Calculated properties

## V3MoO6 (R3)
r2SCAN+U results
per-axis rms displacement of V atoms from equilibrium at 0 K: 0.038 Å
per-axis rms displacement of Mo atoms from equilibrium at 0 K: 0.032 Å
per-axis rms displacement of O atoms from equilibrium at 0 K: 0.053 Å

## KOsH2Br8 (P-1)
r2SCAN+rVV10 results
modulus of the osmium nuclear quadrupole coupling e²Qq/h: 116 MHz
highest nuclear quadrupole resonance frequency of osmium: 58.9 MHz

## Ca3Au2Ge4 (C2/m)
r2SCAN results
electric field gradient Vzz at Au: 32.0 ×10²¹ V/m²
EFG asymmetry parameter η at the Au site: 0.06
modulus of the gold nuclear quadrupole coupling e²Qq/h: 423 MHz
highest nuclear quadrupole resonance frequency of gold: 212 MHz

## magnesium nickel iridium germanide (Mg2NiIrGe2) (Ibam), 193Ir Mössbauer spectrum
r2SCAN results
quadrupole splitting ΔEQ of Ir: -0.90 mm/s
electric field gradient Vzz at Ir: -5.37 ×10²¹ V/m²
EFG asymmetry parameter η at the Ir site: 0.73

## rubidium mercury titanium sulfide (Rb2HgTiS4) (Fddd)
r2SCAN+rVV10 results
electric field gradient Vzz at Hg: -17.2 ×10²¹ V/m²
EFG asymmetry parameter η at the Hg site: 0.29

## ScCo2B2C (I4/mmm)
r2SCAN with spin–orbit coupling results
magnetocrystalline anisotropy constant: 0.23 MJ/m³
magnetocrystalline anisotropy (MCA): 0.043 meV per magnetic atom

## mercury cadmium sulfide (HgCdS2) (R-3m)
r2SCAN+rVV10 results
electric field gradient Vzz at Hg: -81.0 ×10²¹ V/m²
EFG asymmetry parameter η at the Hg site: 0.00
modulus of the mercury nuclear quadrupole coupling e²Qq/h: 758 MHz
highest nuclear quadrupole resonance frequency of mercury: 379 MHz

## magnesium palladium oxide (Mg6PdO8) (Fm-3m), holes
HSE06 with spin–orbit coupling results
remark: The holes are so heavy that they may hop rather than move in bands, which the calculation assumes
thermopower S with 1e+18 carriers/cm³ at 300 K: 809 μV/K
thermopower S with 1e+19 carriers/cm³ at 300 K: 610 μV/K
thermopower S with 1e+20 carriers/cm³ at 300 K: 412 μV/K
thermopower S with 1e+21 carriers/cm³ at 300 K: 216 μV/K

## Mg0.875Cr0.125O (Fm-3m), random alloy
r2SCAN results
average sphere-integrated spin moment magnitude per Cr atom: 3.10 Bohr magnetons

## Mn2Ni2IrPtAl2 (P-4m2)
r2SCAN with spin–orbit coupling results
orbital moment per Mn atom (M ∥ c): 0.030 Bohr magnetons
orbital moment per Ir atom (M ∥ c): 0.033 Bohr magnetons
orbital moment per Pt atom (M ∥ c): 0.043 Bohr magnetons
orbital moment per Al atom (M ∥ c): -0.005 Bohr magnetons
orbital contribution to the Mn magnetic moment with spins oriented along the a axis: 0.028 Bohr magnetons
orbital contribution to the Ir magnetic moment with spins oriented along the a axis: 0.040 Bohr magnetons

## PtInGa4 (P21/m)
r2SCAN results
electric field gradient Vzz at Pt: -9.78 ×10²¹ V/m²
EFG asymmetry parameter η at the Pt site: 0.51

## intermetallic Ti2FeCo3 (R-3m)
r2SCAN with spin–orbit coupling results
orbital moment per Ti atom (M ∥ c): -0.037 Bohr magnetons
orbital moment per Fe atom (M ∥ c): 0.050 Bohr magnetons
orbital contribution to the Ti magnetic moment with spins oriented along the a axis: -0.039 Bohr magnetons